{"compound": "W8Ir2PtC7", "space_group": "P-6m2", "method": "r2SCAN", "V/N [Å^3/atom]": 11}
{"compound": "Y8BiMn7O24", "space_group": "P-1", "method": "r2SCAN+U", "V/N [Å^3/atom]": 12}
{"compound": "ordered In0.25Ga0.75Sb", "space_group": "P-43m", "method": "r2SCAN+rVV10", "V/N [Å^3/atom]": 30}
{"compound": "LaLuTiO5", "space_group": "Pnma", "method": "HSE06", "V/N [Å^3/atom]": 14}
{"compound": "PbBe4TiO7", "space_group": "F-43m", "method": "r2SCAN", "V/N [Å^3/atom]": 9}
{"compound": "NbMo2O6", "space_group": "P42/mnm", "method": "r2SCAN", "V/N [Å^3/atom]": 12}
{"compound": "Ni2ZnGaGe2", "space_group": "R3m", "method": "PBEsol", "V/N [Å^3/atom]": 15}
{"compound": "TlF3·H2O", "space_group": "Cm", "method": "r2SCAN+rVV10", "V/N [Å^3/atom]": 11}
{"compound": "FeIrAl2", "space_group": "Fm-3m", "method": "r2SCAN", "V/N [Å^3/atom]": 13}
{"compound": "Cs5Ba4Nb4O16", "space_group": "Cmmm", "method": "r2SCAN+rVV10", "V/N [Å^3/atom]": 20}
{"compound": "TcSi2CN3", "space_group": "Pnma", "method": "r2SCAN", "V/N [Å^3/atom]": 10}
{"compound": "LiRh2O4 spinel", "method": "r2SCAN", "V/N [Å^3/atom]": 11}
{"compound": "CaSn2Cl6", "space_group": "P42/mnm", "method": "r2SCAN+rVV10", "V/N [Å^3/atom]": 30}
{"compound": "Cd8Be3O11", "space_group": "Cc", "method": "r2SCAN", "V/N [Å^3/atom]": 13}
{"compound": "MgZn2O3", "space_group": "P31m", "method": "HSE06", "V/N [Å^3/atom]": 12}
{"compound": "Ni13IrO14", "space_group": "R-3", "method": "r2SCAN+U", "V/N [Å^3/atom]": 9}